## dehydrated a-SiO₂ surface carrying free OH groups (1.4 per nm²) alongside strained, exposed Si atoms, O atom (bonded to O and Si of the surface) of adsorbed atomic O, surface coverage 0.69 nm⁻²
HSE06 ΔSCF on r²SCAN+rVV10 geometries results
remark: not checked against measurements; one small patch, and a learned potential made the glass; the surface is metastable, as it has a lower form; a bond of the surface opens; less sure, as electrons probably drifted into a level that the hole pulls down
core-level O 1s binding-energy shift (relative to O bonded to 2 H in gaseous H2O): -0.32 eV

## 4H-SiC, F at the C position next to an O interstitial, 4H polytype, charge 0, spin 1/2, on the quasi-cubic site of C, about Cs symmetry, nucleus: C with 4 Si at 1.87 to 1.89 Å, 4.54 Å from the atom with the most spin, mean of 2 alike
PBEsol on HSE06 geometries results
remark: probably depends on the cell's size
isotropic ¹³C hyperfine coupling a: 17.0 MHz
axial ¹³C hyperfine coupling b (A∥ = a + 2b): 0.42 MHz
net spin on the atom (in its Voronoi cell): 0.007 electrons

## cyclo[CH(CH(CH3)2)CH2CH2CH(CH3)CH2CH2] adsorbed on Ru(10-15)
optB88-vdW//rev-vdW-DF2 results
remark: the same calculation in rev-vdW-DF2 missed its lab check
adsorption energy (negative if bound): -1.41 eV
formation energy (against CH4(g) and H2(g)): 4.82 eV

## near-interface Si dangling bond backed by three Si, HfSiO₄ on Si(001), 0.6 Å into the Si from interface 1, the upper (001) face of Si against HfSiO4, total charge 0, reaction: Si• + HF → Si-F + H
RPBE results
remark: one path at one site in one model; the released atom ends up bonded, not free; not checked against measurements
reaction energy (final less initial state): 0.85 eV

## polar orthorhombic (Pca21) Hf₀.₂₅Zr₀.₇₅O₂ with Sr on 3.12% of the cation sites and compensating vacancies on 1.56% of the O sites, fully relaxed, single Zr₂₄Hf₇SrO₆₃ SQS
r2SCAN results
remark: not checked against measurements
Hill bulk modulus: 199 GPa
Hill shear modulus: 101 GPa

## N_O substitution in the W(110)/amorphous SiO₂/W(110) sandwich containing 1.8 extra O per nm², in a-SiO₂, 9.2 Å from the outermost atomic plane of the electrode at interface 1, coordinated by 2 Si, 8.8×10¹³ cm⁻²
LAK results
remark: one site in one model; unstable Bader basins
number of Bader electrons that the electrode gains from the defect: -0.40
Bader charge of the N atom: -2.36 e

## P substituting for Ru at the metastable form of the coincidence interface of RuAl(110) with O-terminated α-quartz SiO2(0001), Γ = 1/1.26 atoms/nm², 10:6 interface supercell, twisted by 0°, SiO₂ lattice strained 1.1% and -1%
RPBE results
remark: not checked against measurements; an idealized interface, with no sites tried inside the SiO2; the partner has distorted; the clean interface may be only metastable; the host has moments that may be an artifact; the interface was relaxed in a higher electronic state
segregation energy from a substitutional site in bulk RuAl (negative if bound) (most stable site): -3.71 eV

## AlCu₃ in Pmmn, no. 59, random distribution of aluminum vacancies, c = 6.2/100 per lattice site, or 25% relative to Al sites only
r²SCAN on PBEsol geometries results
density of states at the Fermi level: 0.29 states/(eV atom)

## amorphous InGaZnO4 of low density (5.24 g/cm³), O atom (of a hydroxyl; neighbours Zn at 2.05 Å (which has 5 O), In at 2.15 Å (6 O); H at 0.971 Å; 0.97 Å from the defect) at interstitial H (charge -1; as a hydroxyl; nearest metals Zn at 2.7 Å, In at 2.7 Å, Ga at 3.0 Å, Ga at 3.1 Å and In at 3.2 Å)
HSE06 ΔSCF on r²SCAN geometries results
remark: a learned potential made the glass; metals trap two of the electrons, and in HSE06 such forms are almost never as stable as charge +1; includes a lasting rearrangement of the glass; without the cell's charged background, about 0.2 eV higher per unit of positive charge
core-level O 1s binding-energy shift (relative to its element's mean in the defect-free film): 0.41 eV

## Al₀.₆₇Sc₀.₃₃N (wurtzite), La content 8.33% of cation sites, fully relaxed, single Al₂₈Sc₁₆La₄N₄₈ SQS
LDA results
remark: not checked against measurements
lattice constant a: 3.308 Å
lattice constant c: 5.025 Å

## wurtzite ZnO with Se on 2.08% of the anion sites, stress-free, Zn48O47Se cell
r2SCAN results
remark: not checked against measurements
longitudinal sound speed along c at open circuit: 6.41 km/s

## gas-phase reaction Mo(NMe2)4 + SiH4 → MoH(NMe2)3 + SiH3(NMe2)
ωB97M(2)//PBE0-D3(BJ) results
remark: not checked against measurements; a ground state's spin is unsure
reaction enthalpy at 298 K: 61.6 kJ/mol

## [Al(H₂O)₆]³⁺ + NO₃⁻ ⇌ [Al(NO₃)(H₂O)₅]²⁺ + H₂O in water, ligand, in any protonation state: nitrate
ωB97M-V/SMD//B3LYP-D4 with 12 explicit outer waters plus a DLPNO-CCSD(T) correction found without them results
remark: the same calculation in ωB97M-V/SMD missed its lab check; the method's mean absolute error on like measurements is 2.3 log units
log10 of the binding constant at 25 °C: 0.1

## second transition state in the aqueous cleavage of the Si-F bond of Si(OH)2F-F by water, 3 further explicit waters, in pure water, associative path; at this point: H transfer
ωB97M-V/SMD//B3LYP-D4 results
Si-F Wiberg bond order (bond to the leaving group): 0.49
intrinsic atomic orbital charge on the central Si: 1.96 e
intrinsic atomic orbital charge on the leaving F: -0.66 e

## diamond cubic Si, C substitutional next to a N substitutional, charge 0, spin 1/2, about C3v symmetry, nucleus: Si with 4 Si at 2.35 to 2.38 Å, 3.38 Å from the atom with the most spin, mean of 3 alike
HSE06 results
remark: sensitive to the k-mesh; rough, as it's sensitive to the k-mesh; the isotropic part lacks core polarization
principal ²⁹Si hyperfine value (smallest in size): -27.4 MHz
principal ²⁹Si hyperfine value (middle in size): -28.1 MHz
principal ²⁹Si hyperfine value (largest in size): -49.4 MHz

## hydroxylated wurtzite ZnO(0001), with 5.6 bridging OH per nm², band of the umbrella of CH3 bonded to Si (3 modes per cell) at the reacting site after the step O-H* + SiMe3(NMe2) → O-SiMe3* + HNMe2, 1.1 nm² cell
PBEsol results
remark: not checked against measurements; the slab has an unscreened polarization field; the product may have lower forms; rough, from few k-points
infrared intensity (per cell, summed over both in-plane directions): 120 km/mol